## SrNiO2 (Cmcm)
r2SCAN+U results
density: 5.35 g/cm^3
decomposition energy (negative if stable): 111 meV atom⁻¹

## Nb2Se (P4/nmm)
vdW-DF3-opt2 results
density: 7.80 g/cm^3
decomposition energy (negative if stable): 9 meV atom⁻¹
total DOS at the Fermi energy: 0.65 per eV per atom

## TmS (Fm-3m)
r²SCAN results
density: 8.44 g/cm^3
decomposition energy (negative if stable): -28 meV atom⁻¹
total DOS at the Fermi energy: 0.41 per eV per atom

## CdSb2 (P-3m1)
r2SCAN+rVV10 results
density: 7.12 g/cm^3
decomposition energy (negative if stable): 108 meV atom⁻¹
cohesive energy Ec: 2.24 eV/atom
total DOS at the Fermi energy: 0.411 per eV per atom

## Nb3Ru5B2 (P4/mbm)
r²SCAN results
density: 10.08 g/cm^3
decomposition energy (negative if stable): -52 meV atom⁻¹
cohesive energy Ec: 6.83 eV/atom
total DOS at the Fermi energy: 0.20 per eV per atom

## AgCuAl2Te4 (I-4)
r2SCAN+rVV10 results
density: 5.34 g/cm^3
decomposition energy (negative if stable): 7 meV atom⁻¹
cohesive energy Ec: 3.49 eV/atom

## MgFeSn2O6 (P1)
r2SCAN+U results
density: 5.97 g/cm^3
decomposition energy (negative if stable): 19 meV atom⁻¹

## Sr2GaSbO6 (R-3)
r²SCAN results
density: 6.30 g/cm^3
decomposition energy (negative if stable): -13 meV atom⁻¹
cohesive energy Ec: 5.07 eV/atom
experiment: Sr2GaSbO6 (tetragonal, I4/m): density 6.22 g/cm³

## Sr3Ir2O7 (P2/c)
r²SCAN results
density: 7.94 g/cm^3
decomposition energy (negative if stable): 31 meV atom⁻¹
cohesive energy Ec: 5.32 eV/atom

## Ca3Ta2O8 (I41/a)
r²SCAN results
density: 5.93 g/cm^3
decomposition energy (negative if stable): 25 meV atom⁻¹
cohesive energy Ec: 6.76 eV/atom

## HfZr2C (R-3m)
r²SCAN results
density: 8.32 g/cm^3
decomposition energy (negative if stable): 108 meV atom⁻¹
cohesive energy Ec: 6.81 eV/atom
total DOS at the Fermi energy: 0.67 per eV per atom

## Sr4GeN4 (P21/c)
r²SCAN results
density: 4.83 g/cm^3
decomposition energy (negative if stable): -7 meV atom⁻¹
cohesive energy Ec: 4.14 eV/atom